[ωB97X-D3(BJ)] gaseous SiH(NH2), name: amidohydridosilicon: Si Hirshfeld charge = 0.16 e, net Hirshfeld charge on the single-atom hydrogen ligand of the central silicon = -0.11 e, total Hirshfeld charge of the coordinated NH2 group = -0.05 e
[HISS] N on O's site in amorphous InGaZnO4 of low density (5.24 g/cm³), at an O site originally bonded to Ga at 1.82 Å, In at 2.15 Å, In at 2.19 Å (remark: a learned potential made the glass; not checked against measurements, and a related check on crystals missed; one site in one model): reaction energy for filling the oxygen vacancy with ½N₂ (charge state 0 → -1, Fermi level at the CBM, negative if favorable) = -0.04 eV, reaction energy for filling the oxygen vacancy with ½N₂ (charge state +2 → -1, Fermi level at the CBM, negative if favorable) = -1.41 eV
[rev-vdW-DF2] atomic Si adsorbed on Si-terminated MnP-type RhSi(011) (axes b < a < c): Bader net charge Q_ads = 0.33 e, work function change upon adsorption at one adsorbate per 1.58 nm² = -0.03 eV, upper end of the adsorbate's harmonic vibrational spectrum = 279 cm⁻¹
[r2SCAN] m-HfO₂ (P21/c), clamped to the polar phase's (111) plane at -3% biaxial strain, in its own lowest orientation (remark: not checked against measurements; the monoclinic phase is strongly distorted): mean static dielectric constant at fixed strain = 19.1, out-of-plane static dielectric constant at constant strain, long axis about 55° and twofold axis about 55° off the film normal, the normal lying in its acute angle = 18.7, mean electronic dielectric constant = 4.54, smallest principal static relative permittivity, strain-clamped = 14.4, intermediate principal value of the clamped static dielectric tensor = 18.8, highest principal static relative permittivity at constant strain = 24.2
[ωB97M-V//PBE0-D3(BJ)] gas-phase reaction ZnMe(OEt) → ZnHMe + MeCHO (remark: not checked against measurements): ΔH^‡(298 K), single step = 141.8 kJ mol⁻¹, Δ‡G (one step, 298 K, 1 bar) = 144 kJ mol⁻¹, Δ‡G (one step, 500 K, 1 bar) = 144 kJ mol⁻¹, Δ‡G (one step, 700 K, 1 bar) = 144 kJ mol⁻¹
[HSE06] interstitial H near the interface of pseudomorphic Al0.25Ga0.75N on GaN(0001), 2.7 Å into the GaN from interface 1, the Ga face, (0001), of GaN against Al0.25Ga0.75N, bonded to 1 Ga + 1 N at charge +1, bonded to 3 Ga at charge -1 (remark: one site in one model; this method missed its lab check): disproportionation energy U_eff for 2 D^q → D^(q+1) + D^(q−1), q = 0 = -1.67 eV
[LC-ωPBE-D3(BJ)/SMD//B3LYP-D4] aqueous cleavage of the Ge-H bond of GeH(GeH3)2-H (a cluster model of germanium) by water (helped by HF), 3 further explicit waters, etchant at 1 mol/L, direct path with no adduct (remark: this method missed its lab check; the change with temperature is unreliable; ωB97M-V's barriers for Ge and SiGe are far above those from measured etch rates): log10 of the per-bond transition state theory rate in s⁻¹ at 80 °C in 1 M etchant = -11.7
[r2SCAN + defect scattering theory] Zr2Si (I4/mcm), Zr vacancy (remark: not checked against measurements; it's magnetic in only some functionals): Δρ0,avg/c in the dilute limit = 72.3 μΩ cm per at.%, a-axis residual resistivity per atomic percent in the dilute limit = 94.4 μΩ cm per at.%, out-of-plane (c-axis) residual resistivity per at.%, dilute limit = 28.1 μΩ cm per at.%
[r2SCAN] antipolar o-ZrO₂ (Pbca) with 3.12% of cation sites occupied by In and 3.12% by Ta, stress-free, one quasi-random Zr30InTaO64 cell (remark: not checked against measurements): energy relative to the polar orthorhombic Pca2_1 phase = -10.2 meV per formula unit
[r2SCAN] oxygen-deficient ferroelectric o-phase HfO₂ (Pca2_1), uncompensated, O-site vacancy fraction 3.12%, (001) film at 0% biaxial strain, Hf32O62 cell, uniform polarization reversal with oxygen crossing the cation planes, through Pbcm (remark: not checked against measurements): ΔEsw (switching barrier) = 164.8 meV per formula unit, energy of the switched state referenced to the as-built state, dopants staying on the same sites = 0.0 meV per formula unit, ½ΔP on switching, c-axis component = 68.3 μC cm⁻²
[optB86b-vdW] parallel MoSe₂ bilayer whose stacking order changes from AbA BcB to AbA CaC as one layer slides over the other, at -2% biaxial strain, sites lettered from the bottom, anions in capitals (remark: the same calculation in r2SCAN+rVV10 missed its lab check; sensitive to the choice of valence shells): shear domain wall width (Frenkel-Kontorova model) = 4.16 nm
[ωB97M-V//ωB97X-D3(BJ)] gas-phase dissociation SiMe(OMe)2⁺ → Si(OMe)2 + CH3⁺ (remark: not checked against measurements): ΔE_diss(0 K) = 5.49 eV